[DFT-PBEsol] Co [P63/mmc], (0001) cleavage through a layer of substitutional V on Co sites, 4.78 V atoms/nm² (1 per 4 primitive surface cells), charge-neutral supercell, cleaved between atomic layers 1.98 Å apart (remark: not checked against measurements): W_sep(with V) − W_sep(pure) per V atom for rigid cleavage = 0.23 eV, maximum traction under rigid separation = 36.5 GPa, relative shift of the maximum traction from the pure-crystal value = 0.4 %